Within r2SCAN+rVV10, ordered PtAs0.5P1.5 in R-3 is found to have a ρ_calc of 9.57 g/cc, a decomposition energy ΔEd (compound minus competing phases) of 31 meV atom⁻¹ and a cohesive energy per atom of 5.04 eV/atom.
Within r2SCAN, SiSF2 in Amm2 is found to have a ρ_calc of 2.16 g/cc, a decomposition energy ΔEd (compound minus competing phases) of 33 meV atom⁻¹ and a cohesive energy per atom of 4.68 eV/atom.
Within PBE0, As7Be8EuNa7O32Si in C2 is found to have a ρ_calc of 3.49 g/cc and a decomposition energy ΔEd (compound minus competing phases) of 15 meV atom⁻¹.
Within r2SCAN+rVV10, LiN4 in I41/amd is found to have a ρ_calc of 1.77 g/cc, a decomposition energy ΔEd (compound minus competing phases) of 56 meV atom⁻¹, a cohesive energy per atom of 4.32 eV/atom and a density of states at the Fermi level of 0.31 per eV per atom.
Within r2SCAN, O7Ta2Ti in C2/c is found to have a ρ_calc of 7.58 g/cc and a cohesive energy per atom of 7.19 eV/atom.
Within r2SCAN, Ta4ReSb11O32 in P1 (no spin) is found to have a ρ_calc of 7.14 g/cc and a cohesive energy per atom of 5.21 eV/atom.
Within r2SCAN+rVV10, AlCuTe2 in I-42d is found to have a ρ_calc of 5.30 g/cc, a decomposition energy ΔEd (compound minus competing phases) of -33 meV atom⁻¹ and a cohesive energy per atom of 3.60 eV/atom. When it is measured, the density is 5.5 g/cm³ (chalcopyrite).
Mn3Pd in Pmmm was studied in r2SCAN, where its ρ_calc equals 7.64 g/cc, its decomposition energy ΔEd (compound minus competing phases) equals 1 meV atom⁻¹, its cohesive energy per atom equals 3.72 eV/atom and its density of states at the Fermi level equals 0.58 per eV per atom.
Within r2SCAN+rVV10, AtCuIn31P31 in R3m is found to have a ρ_calc of 4.86 g/cc and a decomposition energy ΔEd (compound minus competing phases) of 18 meV atom⁻¹.
Within r2SCAN+U, Fe2O10Se3 in C2/c is found to have a ρ_calc of 3.89 g/cc and a decomposition energy ΔEd (compound minus competing phases) of 8 meV atom⁻¹.
beta-CdO4U was studied in r2SCAN, where its ρ_calc equals 8.05 g/cc, its decomposition energy ΔEd (compound minus competing phases) equals -54 meV atom⁻¹ and its cohesive energy per atom equals 5.64 eV/atom.
Cu15Ga16IPdS15Se16 in P1 was studied in r2SCANh, where its ρ_calc equals 5.12 g/cc and its decomposition energy ΔEd (compound minus competing phases) equals 39 meV atom⁻¹.
Within r2SCAN+rVV10, Pd2TlH in I-4m2 is found to have a ρ_calc of 12.57 g/cc, a decomposition energy ΔEd (compound minus competing phases) of 127 meV atom⁻¹, a cohesive energy per atom of 3.50 eV/atom and a density of states at the Fermi level of 0.33 per eV per atom.
CaCrMg30O32 in P4/mmm was studied in r2SCAN+U, where its ρ_calc equals 3.64 g/cc and its decomposition energy ΔEd (compound minus competing phases) equals 35 meV atom⁻¹.
Within r2SCAN, Ba6Hf4Nb4O19 in I4/mmm is found to have a ρ_calc of 7.65 g/cc, a decomposition energy ΔEd (compound minus competing phases) of 23 meV atom⁻¹, a cohesive energy per atom of 6.84 eV/atom and a density of states at the Fermi level of 0.07 per eV per atom.
CsLi17Nb18O36 in Pm was studied in r2SCAN, where its ρ_calc equals 5.71 g/cc, its decomposition energy ΔEd (compound minus competing phases) equals 29 meV atom⁻¹ and its cohesive energy per atom equals 5.97 eV/atom.
Al3P35Sr18Zn34 in P3m1 was studied in LAK, where its ρ_calc equals 4.29 g/cc and its decomposition energy ΔEd (compound minus competing phases) equals 34 meV atom⁻¹.
Within r2SCAN+U+rVV10, O7Tl2W2 in P21/c is found to have a ρ_calc of 8.96 g/cc and a decomposition energy ΔEd (compound minus competing phases) of -41 meV atom⁻¹.
Tl2Ca2Te3 in R-3m was studied in r2SCAN+rVV10, where its ρ_calc equals 6.17 g/cc, its decomposition energy ΔEd (compound minus competing phases) equals 26 meV atom⁻¹ and its cohesive energy per atom equals 3.60 eV/atom.
Br2Cl14CsMg5Rb5 in Cmc21 was studied in r2SCAN+rVV10, where its ρ_calc equals 3.01 g/cc, its decomposition energy ΔEd (compound minus competing phases) equals 8 meV atom⁻¹ and its cohesive energy per atom equals 3.55 eV/atom.
Within r2SCAN+rVV10, CSi in R3m is found to have a ρ_calc of 3.23 g/cc, a decomposition energy ΔEd (compound minus competing phases) of -321 meV atom⁻¹ and a cohesive energy per atom of 6.58 eV/atom. Experimentally, CSi (4H, P63mc) has a density of 3.208 g/cm³ (288 K). Experimentally, CSi (phase not stated) has a cohesive energy of 6.15 eV per atom.
Within r2SCAN, Ag3Ga2Te5 in C2 is found to have a ρ_calc of 5.95 g/cc, a decomposition energy ΔEd (compound minus competing phases) of 29 meV atom⁻¹, a cohesive energy per atom of 2.82 eV/atom and a density of states at the Fermi level of 0.51 per eV per atom.
Cs2O2Zn in Ibam was studied in r2SCAN+rVV10, where its ρ_calc equals 5.54 g/cc, its decomposition energy ΔEd (compound minus competing phases) equals 24 meV atom⁻¹ and its cohesive energy per atom equals 3.26 eV/atom.
Within r2SCAN, Ba3N2O12Si6 in Cm is found to have a ρ_calc of 3.93 g/cc, a decomposition energy ΔEd (compound minus competing phases) of 139 meV atom⁻¹ and a cohesive energy per atom of 6.18 eV/atom.